hexagonal HfPdGa (P-62m) | r2SCAN | elastic stiffness c44: 91.67 GPa | ν_VRH: 0.307 | longitudinal wave velocity of the polycrystalline aggregate: 4.667 km/s | aggregate shear-wave velocity VS: 2.462 km/s | ΘD (elastic): 318.3 K
SrVF6 (Fm-3m), on the lattice of SrMoF6 | PBEsol | elastic stiffness c44: 9.34 GPa | maximum site-projected spin moment: 0.835 Bohr magnetons | ν_VRH: 0.297 | longitudinal wave velocity of the polycrystalline aggregate: 4.574 km/s | aggregate shear-wave velocity VS: 2.456 km/s | ΘD (elastic): 298.1 K
rhombohedral Mo5Ga2C3 (R-3m) | PET-OMat-S (machine-learned potential) | elastic stiffness c44: 122.9 GPa | ν_VRH: 0.284 | longitudinal wave velocity of the polycrystalline aggregate: 6.156 km/s | aggregate shear-wave velocity VS: 3.382 km/s | ΘD (elastic): 479.2 K
tetragonal HfMgTi2P2 (I4mm) | r2SCAN | elastic stiffness c44: 75.41 GPa | ν_VRH: 0.300 | longitudinal wave velocity of the polycrystalline aggregate: 5.826 km/s | aggregate shear-wave velocity VS: 3.116 km/s | ΘD (elastic): 408.9 K
tetragonal TiIr4In3 (I4/mmm) | MACE-MPA-0 (machine-learned potential) | elastic stiffness c44: 78.12 GPa | ν_VRH: 0.339 | longitudinal wave velocity of the polycrystalline aggregate: 4.503 km/s | aggregate shear-wave velocity VS: 2.221 km/s | ΘD (elastic): 291.2 K
rhombohedral Zn2Cd3S3Se2 (R3m) | PET-OMat-S (machine-learned potential) | elastic stiffness c44: 17.56 GPa | ν_VRH: 0.331 | longitudinal wave velocity of the polycrystalline aggregate: 4.060 km/s | aggregate shear-wave velocity VS: 2.039 km/s | ΘD (elastic): 232.5 K
tetragonal W2PdPtNi2 (P4mm) | PET-OMat-S (machine-learned potential) | elastic stiffness c44: 117.9 GPa | ν_VRH: 0.340 | longitudinal wave velocity of the polycrystalline aggregate: 4.694 km/s | aggregate shear-wave velocity VS: 2.309 km/s | ΘD (elastic): 320.1 K
tetragonal LiHg2TlO4 (I-42m) | SevenNet-0+D3(BJ) (machine-learned potential) (remark: doubtful: the cell is unstable against strain in DFT) | elastic stiffness c44: 19.78 GPa | ν_VRH: 0.409 | longitudinal wave velocity of the polycrystalline aggregate: 3.185 km/s | aggregate shear-wave velocity VS: 1.250 km/s | ΘD (elastic): 168.2 K
hexagonal RbKNaAs (P63mc), on the lattice of RbKNaSb | PBEsol | elastic stiffness c44: 6.94 GPa | ν_VRH: 0.239 | longitudinal wave velocity of the polycrystalline aggregate: 2.459 km/s | aggregate shear-wave velocity VS: 1.440 km/s | ΘD (elastic): 140.7 K
tetragonal MgZrHg (P4/nmm) | PBEsol | elastic stiffness c44: 61.68 GPa
tetragonal LaRhTl4Si2 (P4/mmm) | r2SCAN | elastic stiffness c44: 19.95 GPa | ν_VRH: 0.402
hexagonal Sc3AuGa3Ge2 (P-62m) | MACE-MPA-0 (machine-learned potential) | elastic stiffness c44: 50.86 GPa | ν_VRH: 0.344 | longitudinal wave velocity of the polycrystalline aggregate: 4.535 km/s | aggregate shear-wave velocity VS: 2.209 km/s | ΘD (elastic): 280.8 K
cubic YPtSn (F-43m) | LDA | elastic stiffness c44: 30.08 GPa | ν_VRH: 0.353 | longitudinal wave velocity of the polycrystalline aggregate: 4.062 km/s | aggregate shear-wave velocity VS: 1.938 km/s | ΘD (elastic): 228.1 K
rhombohedral Ti6AgSe8 (R-3) | SevenNet-l3i5 (machine-learned potential) | elastic stiffness c44: 12.50 GPa | ν_VRH: 0.365 | longitudinal wave velocity of the polycrystalline aggregate: 3.408 km/s | aggregate shear-wave velocity VS: 1.571 km/s | ΘD (elastic): 185.3 K
cubic TiAgZn2 (Fm-3m) | r2SCAN | elastic stiffness c44: 77.45 GPa | ν_VRH: 0.327 | longitudinal wave velocity of the polycrystalline aggregate: 4.800 km/s | aggregate shear-wave velocity VS: 2.435 km/s | ΘD (elastic): 328.3 K
WPtSe2Te2 (P-3m1) | rVV10 (remark: doubtful: differences from other cells or methods may come from unequal k-meshes, smearings or other settings) | elastic stiffness c44: 17.20 GPa
hexagonal PtCu15 (P-6m2) | EAM (force field) | elastic stiffness c44: 31.86 GPa | ν_VRH: 0.328 | longitudinal wave velocity of the polycrystalline aggregate: 4.283 km/s | aggregate shear-wave velocity VS: 2.168 km/s | ΘD (elastic): 316.9 K
rhombohedral CBrN (R3m) | PET-MAD-S 1.6+D3(BJ) (machine-learned potential) | elastic stiffness c44: 1.84 GPa | ν_VRH: 0.291
hexagonal MnPtAl (P63/mmc) | MACE-MPA-0 (machine-learned potential) | elastic stiffness c44: 25.96 GPa | ν_VRH: 0.360 | longitudinal wave velocity of the polycrystalline aggregate: 4.534 km/s | aggregate shear-wave velocity VS: 2.120 km/s | ΘD (elastic): 289.7 K
Fe4NiAl5 (P4/mmm) | EAM (force field) | elastic stiffness c44: 64.22 GPa | ν_VRH: 0.305 | longitudinal wave velocity of the polycrystalline aggregate: 5.054 km/s | aggregate shear-wave velocity VS: 2.677 km/s | ΘD (elastic): 375.0 K
tetragonal Hf2RuPdP2 (P-4m2) | PET-OMat-S (machine-learned potential) | elastic stiffness c44: 67.63 GPa | ν_VRH: 0.334 | longitudinal wave velocity of the polycrystalline aggregate: 4.678 km/s | aggregate shear-wave velocity VS: 2.333 km/s | ΘD (elastic): 298.1 K
tetragonal Ni8Mg (I4/mmm) | EAM (force field) | elastic stiffness c44: 69.31 GPa | ν_VRH: 0.342 | longitudinal wave velocity of the polycrystalline aggregate: 4.967 km/s | aggregate shear-wave velocity VS: 2.436 km/s | ΘD (elastic): 351.2 K
Au3Cu4Si (P4/mmm) | PET-OMat-S (machine-learned potential) | elastic stiffness c44: 34.19 GPa | ν_VRH: 0.419 | longitudinal wave velocity of the polycrystalline aggregate: 3.578 km/s | aggregate shear-wave velocity VS: 1.334 km/s | ΘD (elastic): 185.3 K
tetragonal TiNi2Pt (P4/mmm) | PET-OMat-S (machine-learned potential) | elastic stiffness c44: 138.0 GPa | ν_VRH: 0.290 | longitudinal wave velocity of the polycrystalline aggregate: 5.540 km/s | aggregate shear-wave velocity VS: 3.011 km/s | ΘD (elastic): 425.8 K
rhombohedral Ti3MoC3N (R3m) | PET-MAD-S 1.6 (machine-learned potential) | elastic stiffness c44: 190.1 GPa | ν_VRH: 0.245 | longitudinal wave velocity of the polycrystalline aggregate: 8.914 km/s | aggregate shear-wave velocity VS: 5.182 km/s | ΘD (elastic): 793.3 K
tetragonal MgNiGa (I4mm), on the lattice of MgPdGa | PET-OMat-S (machine-learned potential) | elastic stiffness c44: 43.38 GPa | ν_VRH: 0.271
rhombohedral TlRbSn2O3 (R-3m) | MACE-MPA-0 (machine-learned potential) | elastic stiffness c44: 4.24 GPa | ν_VRH: 0.229
tetragonal Hf2Cu2PbSiAs2 (P-4m2) | PET-OMat-S (machine-learned potential) | elastic stiffness c44: 45.63 GPa | ν_VRH: 0.314 | longitudinal wave velocity of the polycrystalline aggregate: 4.235 km/s | aggregate shear-wave velocity VS: 2.204 km/s | ΘD (elastic): 282.4 K
MgTiTe2 (P63/mmc) | PBEsol | elastic stiffness c44: 45.05 GPa | ν_VRH: 0.275 | longitudinal wave velocity of the polycrystalline aggregate: 4.419 km/s | aggregate shear-wave velocity VS: 2.462 km/s | ΘD (elastic): 286.2 K
hexagonal Hf4InC3 (P63/mmc) | MACE-MPA-0 (machine-learned potential) | elastic stiffness c44: 105.6 GPa | ν_VRH: 0.230 | longitudinal wave velocity of the polycrystalline aggregate: 5.413 km/s | aggregate shear-wave velocity VS: 3.204 km/s | ΘD (elastic): 427.1 K
tetragonal Be2Cd3SSe4 (I-4m2) | PET-MAD-S 1.6 (machine-learned potential) | elastic stiffness c44: 26.49 GPa | ν_VRH: 0.324 | longitudinal wave velocity of the polycrystalline aggregate: 4.242 km/s | aggregate shear-wave velocity VS: 2.166 km/s | ΘD (elastic): 254.3 K
rhombohedral ordered Cs1.5Li1.5As (R-3m) | MACE-MPA-0 (machine-learned potential) | elastic stiffness c44: 9.94 GPa | ν_VRH: 0.309 | longitudinal wave velocity of the polycrystalline aggregate: 2.642 km/s | aggregate shear-wave velocity VS: 1.389 km/s | ΘD (elastic): 141.8 K